Calculated properties

r²SCAN predicts that an In atom (bonded to 4 O; 3.64 Å from the defect) at an O vacancy (charge 0; the missing O was bonded to 2 Ga and 1 Zn; nearest metals Zn at 1.5 Å, Ga at 1.8 Å, Ga at 2.1 Å, Zn at 3.1 Å and Zn at 3.3 Å) in In-Ga-Zn oxide (amorphous, 1:1:2 metal atomic ratio) (remark: not checked against measurements; a learned potential made the glass; includes a lasting rearrangement of the glass; with the core hole its sign may differ) has an initial-state In 1s binding-energy shift (relative to its element's mean in the defect-free film) of 0.31 eV and an initial-state In 1s binding-energy shift (relative to the same atom without the defect) of -0.13 eV.
optB88-vdW//rev-vdW-DF2 gives the reaction PF2O* → PFO* + F* on Rh(100) (remark: the same calculation in rev-vdW-DF2 missed its lab check) an activation barrier from the adsorbed reactant of 0.95 eV.
r2SCAN+rVV10 predicts that the etch step (*O)3SiF + COF2(g) → (*O)2SiF2 + *OCOF (COF2 breaking the Si-O back bond) on a-SiO2 with 4.1 F atoms/nm² (1.45 nm² slab cell, reaction at the Si with starting bonds of 1.56 Å to F and 1.61, 1.62 and 1.64 Å to O, of which the 1.64 Å one is cleaved) (remark: one patch of a glass that a learned potential made; one site of one small amorphous model; the surface is metastable, as it has a lower form; charges from the smooth valence density) has a total Bader charge of the atoms that came from the gas (at the transition state) of -0.29 e and a total Bader charge of the atoms that came from the gas (with the products adsorbed) of -0.29 e.
HSE06 gives a Cd dopant on a Ge site in rutile GeO2 (M_tot = 1 μ_B at q = -1, M_tot = 0 μ_B at q = -2) (remark: such barriers missed their lab check, and real ones can be far lower) a classical capture barrier from the configuration-coordinate curves (electron capture at charge -1) of 0.69 eV, a Marcus capture barrier (electron capture at charge -1) of 0.84 eV, a classical capture barrier from the configuration-coordinate curves (hole capture at charge -2) of 0.19 eV and a Marcus capture barrier (hole capture at charge -2) of 0.15 eV.
r2SCAN+rVV10 predicts that Tb-doped, O-deficient tetragonal HfO2 (P42/nmc) with Tb on 6.25% of cation sites and compensating vacancies on 1.56% of O sites (0 GPa, Hf30Tb2O63 quasirandom supercell, single configuration) has a mean Born effective charge of Tb of 4.02 e, a mean Born effective charge of Hf of 5.25 e and a mean Born effective charge of O of -2.63 e.
PBE0-D3(BJ)/SMD//B3LYP-D4 predicts that the oxidation of the Si–H bond in the SiGe cluster model SiH(GeH3)(OH)–H by HO2⁻ in water (3 extra explicit H2O, [etchant] = 1 M, multistep oxidation pathway) (remark: this method missed its lab check) has a Gibbs energy barrier at 25 °C (largest rise from the reactants or any minimum reached first) of 53.5 kJ/mol and a log10 of the Eyring rate per bond in s⁻¹ (25 °C, 1 mol/L of etchant) of 3.4.
PBEsol at r2SCAN's lattice predicts that a defect pair of a S dopant on a P site and H in an interstitial position in zinc-blende GaP (charge 0, C3v symmetry, local vibrational mode: the 3rd highest of 3 found about its light atoms, 2-fold degenerate, in a phonon gap) (remark: its lab check passed, but had no case like this) has a harmonic wavenumber (64-site cell, one k-point) of 292 cm-1.
PBEsol + Landauer transport gives the carbon impurity in the Σ = 5 (001) twist grain boundary of bcc tungsten (interstitial occupancy, solute areal density of 1.0×10¹⁴ cm⁻²) (remark: the same calculation in r2SCAN missed its lab check on pure metals' clean boundaries; may not be converged) a specific resistance added to the clean boundary's of -0.29 fΩ m², a specific resistance of 1.60 fΩ m², a mean electron reflection probability of 60.7 % and a Landauer conductance per area of 0.3789 ×10¹⁵ S/m².
DD-PBE0 on HSE06 geometries predicts that a defect pair of a B dopant on a C site and a Be dopant on a Si site in 4H-SiC (4H polytype, charge 0, spin 1/2, on the hexagonal site of Si and the quasi-cubic site of C, about Cs symmetry, nucleus: Si with 4 C at 1.86 to 1.90 Å, 3.68 Å from the atom with the most spin, mean of 2 alike) (remark: this charge is never the stable one; probably depends on the cell's size; the isotropic part lacks core polarization) has an isotropic ²⁹Si hyperfine coupling a of 9.02 MHz and an axial ²⁹Si hyperfine coupling b (A∥ = a + 2b) of -0.61 MHz.
LDA on r2SCAN+rVV10 geometries gives a (0001)-cut slab of B4 (wurtzite, P63mc) ZnO with 7 cationic layers and vacuum on both sides (2×2 cell, with 2 × (OH⁻ added on the positive face and H⁺ added on the negative face), doped with 1 Ga for Zn and 1 N for O per 36 Å² cell, dopants in the outermost cation layer at the polarization's negative face) (remark: the same calculation in r2SCAN+rVV10 missed its lab check) a segregation energy from the film's middle (negative if favorable) of -1.209 eV per Ga.
HSE06 on r2SCAN geometries gives an O atom (bonded to 3 Ga; 3.83 Å from the defect) at interstitial H (charge +1; as a hydroxyl; nearest metals Ga at 2.4 Å, Zn at 2.6 Å, Ga at 2.6 Å, Zn at 3.1 Å and Ga at 3.1 Å) in amorphous Ga-Zn oxide (Ga:Zn = 5:1) (remark: such values missed their lab check; a learned potential made the glass; includes a lasting rearrangement of the glass) a quadrupole coupling C_Q of ¹⁷O of 6.17 MHz.
HSE06 predicts that C on O's site next to Ti on Hf's site in HfZrO4 (space group Pc) (polar orthorhombic phase, Hf and Zr in alternate (001) planes, charge -1, spin 1/2, on the O site with 2 Hf and 1 Zr at a mean 2.11 Å, about C1 symmetry, nucleus: Ti with 1 C at 1.90 Å and 6 O at 2.06 to 2.42 Å, part of the defect, 1.9 Å from the atom with the most spin) (remark: transition-metal guests' couplings missed their lab check; this charge is never the stable one; much of the isotropic part may be the PAW potential's error; the orbital term is left out, and may be large) has a principal ⁴⁷Ti hyperfine value (smallest in size) of -0.30 MHz, a principal ⁴⁷Ti hyperfine value (middle in size) of 1.02 MHz, a principal ⁴⁷Ti hyperfine value (largest in size) of 6.96 MHz and a core-polarization part of the isotropic ⁴⁷Ti hyperfine coupling of 3.98 MHz.
optB88-vdW//rev-vdW-DF2 predicts that the reaction Mo((CH3)3CN)2(N(CH3)2)2* → Mo((CH3)3CN)2(N(CH3)2)* + N(CH3)2* on Si-terminated Mo3Si(110) (remark: the same calculation in rev-vdW-DF2 missed its lab check; the barrier may be far too high, as the path may not begin at the reactant's lowest pose) has an activation barrier from the adsorbed reactant of 0.79 eV.
r2SCAN+rVV10 on r2SCAN geometries predicts that the recoil ejection of Cl from the surface of amorphous HfO2 with 6.7 OH per nm², then modified (added HCl: 0.8 per nm²) (Cl atom 1.27 Å below the topmost atom, with 1 Cl-Hf bond to the surface, recoil along the outward surface normal, 1.19 nm² cell, 0 K) (remark: not checked against measurements; a learned potential made the glass) has a frozen-atom removal energy (to take neutral Cl far away with every atom frozen) of 5.85 eV.
PBEsol + defect scattering theory gives off-center O on Ru's site in Ru2Si (space group Pnma) (the 4c Ru site whose nearest neighbor is Si at 2.44 Å) (remark: not checked against measurements) a residual resistivity in the dilute limit (averaged over directions) of 55.6 μΩ cm per at.%.
r2SCAN on HSE06 geometries gives a defect pair of a Ti dopant on a Hf site and a vacant O site in hafnon (HfSiO4) (charge +1, spin 1/2, about Cs symmetry, nucleus: Si with 4 O at 1.63 to 1.65 Å, 3.56 Å from the atom with the most spin) (remark: the isotropic part lacks core polarization) an isotropic ²⁹Si hyperfine coupling a of -11.4 MHz and an axial ²⁹Si hyperfine coupling b (A∥ = a + 2b) of -0.73 MHz.
r2SCAN+rVV10//rev-vdW-DF2 gives the reaction Ni(CH2CHCH2)(Cp)* → Ni(CH2CHCH2)* + (Cp)* on Si-terminated NiSi2(111) precovered with 5.2 CH2CHCH2 per nm² (1.15 nm² cell) (remark: the same calculation in rev-vdW-DF2 missed its lab check on clean surfaces' barriers; the surface itself rearranges; the layer rearranges into a lower form than its reference; counts from the reactant's rearranged layer; the top may be too high, as its layer is in a higher form than the reactant's; the search may have missed a lower arrangement of the layer; a lower path may have been missed; only an estimate, as no saddle converged) an activation barrier from the adsorbed reactant of 4.47 eV.
optB88-vdW//rev-vdW-DF2 gives adsorbed Si2H6 on the mixed Ni/Si-terminated (111) surface of NiSi with an ethylcyclopentadienyl (EtCp) precoverage of 1.9 per nm² (A = 1.54 nm²) (remark: the same calculation in rev-vdW-DF2 missed its lab check on clean surfaces; an adsorbed state may be short-lived; the clean surface's cell may differ in width; it binds differently on the clean surface) a change in adsorption energy from the clean surface (positive if weaker) of -0.29 eV.
r2SCAN+rVV10 gives CoSi2(111) with Si–Co–Si trilayer termination and 12.8 O atoms nm⁻² adsorbed on the initially clean surface (cell area 1.10 nm²) (remark: a rebuilt layer, which a real surface needn't reach) a mean Bader charge (added O bonded to 2 Si) of -1.67 e and a mean O-Si bond length (added O bonded to 2 Si) of 1.647 Å.
rev-vdW-DF2//r2SCAN+rVV10 predicts that the reaction 1/2 F2(g) → F(surface) on F-covered cubic TaN(100) at a coverage of 5.2 F atoms/nm², starting from the clean surface (cell area 0.77 nm²) (remark: not checked against measurements; r2SCAN+rVV10's magnetism here may be an artefact; the starting surface has a lower form) has a mean reaction energy (from zero up to this coverage) of -4.53 eV and a mean reaction energy (from 2.6 per nm² up to this coverage) of -4.48 eV.
r²SCAN gives Gd-doped, O-deficient tetragonal Hf0.5Zr0.5O2 (P42/nmc) with Gd on 12.5% of cation sites and compensating vacancies on 3.12% of O sites (epitaxially strained to the (001) plane of the polar phase at 0% biaxial strain, in its own lowest-energy orientation, single Hf14Zr14Gd4O62 SQS) (remark: the same calculation in r2SCAN+rVV10 missed its lab check; the tetragonal cell is distorted, and is tetragonal only on average) an energy relative to the polar Pca21 film of 0.2 meV per formula unit.
HSE06 on r2SCAN+rVV10 geometries gives polar orthorhombic (Pca21) ZrO2 with Al on 3.12% of the cation sites and H on 1.56% of the anion sites (0 GPa, Zr31AlO63H quasirandom supercell, single configuration) (remark: not checked against measurements) a calculated band gap (counting any defect levels) of 5.31 eV.
r2SCAN+rVV10 predicts that one N2 molecule in a-Hf2Si2O5N2 (at one cell's bottleneck, in a ring of 1 Hf, 5 Si, 4 N and 2 O atoms, centred 2.15 Å from the nearest atom of the undisturbed glass, closest contact N to O 2.32 Å) (remark: not checked against measurements; a learned potential made the glass; for the intact gas, which may also react with the glass) has a barrier to permeation (highest point of the easiest path through the glass, relative to the free gas) of 2.50 eV, a barrier to diffusion (highest point of the easiest path through the glass, relative to the lowest site) of 2.24 eV and a zero-point correction to the barrier to permeation of 0.07 eV.
HSE06+D3(BJ)//r2SCAN+rVV10 gives an adsorbed Rh4 cluster on otherwise adsorbate-free wurtzite ZnO(10-10) (most stable configuration found, no reaction with the surface) (remark: the same calculation in r2SCAN+rVV10 missed its lab check; the intact adatom is only metastable; its magnetic state differs between methods) a binding energy per atom against isolated adatoms (positive if bound) of 1.08 eV.
r²SCAN predicts that a defect pair of a vacant Te site and H in an interstitial position in zinc-blende ZnTe (charge +1, C2v symmetry, local vibrational mode: the 4th highest of 4 found about its light atoms, mostly of atoms other than the defect's H, in a phonon gap) (remark: its lab check passed, but had no case like this) has a harmonic wavenumber of 155 cm-1.
rev-vdW-DF2//r2SCAN+rVV10 predicts that the reaction Al-N-H* + Ti(NMe2)4 → Al-N-Ti(NMe2)3* + HNMe2 (next cycle's ligand exchange; following N-H* + AlMe3 → N-AlMe2* + CH4 and then N-AlMe2* + NH3 → N-AlMe(NH2)* + CH4 and then N-AlMe(NH2)* + NH3 → N-Al(NH2)2* + CH4; the grafted Al is bonded to one N and two NH2 of the surface) on (0001) surface of β-Si3N4 covered with NH2 (6.0 nm⁻²) and NH (6.0 nm⁻²) (simulation cell of area 1.50 nm²) (remark: r2SCAN+rVV10 missed its lab check on barriers) has an activation barrier (from the adsorbed state) of 0.63 eV, a transition-state energy (relative to the separated reactants) of -0.06 eV, a reverse barrier (from the adsorbed products) of 0.57 eV and an overall barrier (largest rise from any state to a later one, desorption included) of 0.63 eV.
PBEsol on HSE06 geometries predicts that a Ga dangling bond (backed by three N) with added OH (charge 0; 0.3 Å into the amorphous Al2O3 from the interface at the Ga face (0001) of Al0.25Ga0.75N; nearest its centre are O at 0.6 Å, H at 1.1 Å and Ga at 1.4 Å) in a stack of Al2O3 on (0001) Al0.25Ga0.75N (remark: atoms' shifts narrowly missed their lab check; one small model of the interface; the glass has partly ordered) has an initial-state N 1s binding-energy shift caused by the defect (one atom 4.3 Å from the defect's centre) of 0.12 eV.
rev-vdW-DF2//r2SCAN+rVV10 gives the etch step *LaF + HF(g) → *LaF-F + H (on 1 O) (HF splitting its H-F bond; once the site has reacted with 1 HF) on clean La2O3(0001) (hexagonal polymorph) (in-plane cell area of 1.20 nm²) (remark: not checked against measurements) a reaction energy (from the separated reactants to the product) of -1.49 eV and an energy of the same dissociation (from the separated reactants to its lowest product found, which may be bonded otherwise than in the equation) of -1.92 eV.
LDA predicts that a 5-layer stack of H-MoTe2 in AbA CaC AbA BcB CaC stacking (stacking notation starts at the bottom, capitals mark anions) (remark: not checked against measurements) has a valence band maximum relative to the vacuum above of -5.074 eV and a conduction band minimum relative to the vacuum above of -4.367 eV.
r2SCAN + T-matrix and Boltzmann transport predicts that a C dopant on an O site in rutile SnO2 (space group P42/mnm) (q = -1, 1 unpaired spin, defect density 1e20 cm⁻³, without phonon-carrier scattering) (remark: this method missed its lab check on dopants that give free carriers; leaves out scattering by the defect's spin or reorientation) has a mean phonon-defect scattering rate from the mass change alone (1.5 THz) of 0.00079 ns⁻¹, a mean phonon-defect scattering rate from the mass change alone (2 THz) of 0.0023 ns⁻¹, a mean phonon-defect scattering rate from the mass change alone (3 THz) of 0.010 ns⁻¹, a mean phonon-defect scattering rate from the mass change alone (4 THz) of 0.048 ns⁻¹, a mean phonon-defect scattering rate from the mass change alone (6 THz) of 0.66 ns⁻¹ and a mean phonon-defect scattering rate from the mass change alone (8 THz) of 12 ns⁻¹.
HSE06 gives a defect pair of a Cd dopant on a Ga site and a Fe dopant on a Ga site in wurtzite GaN (space group P63mc) (charge 0, spin 2, about C1 symmetry, nucleus: Ga with 4 N at 1.93 to 1.97 Å, 3.19 Å from the atom with the most spin) a quadrupole coupling eQVzz/h of ⁶⁹Ga of 10.7 MHz, a field-gradient asymmetry η of 0.21, a net spin on the atom (in its Voronoi cell) of 0.011 electrons, a net s spin on the atom (in its PAW sphere) of 0.003 electrons, a net p spin on the atom (in its PAW sphere) of 0.007 electrons and a net d spin on the atom (in its PAW sphere) of 0.002 electrons.
r2SCAN on r2SCAN+rVV10 geometries predicts that Cl-doped 2H-WS2 (P63/mmc) with 2.08% of S sites substituted (7.7×10²⁰ cm⁻³) (bulk layered host, neutral dopants in periodic supercell geometry, lattice held at undoped r2SCAN+rVV10 values, site sym. 3m, w/o SOC) (remark: the same calculation in HSE06 missed its lab check; another form is close in energy, and other methods may prefer it) has a calculated change in the band gap on doping (between the host-like band edges) of -0.052 eV.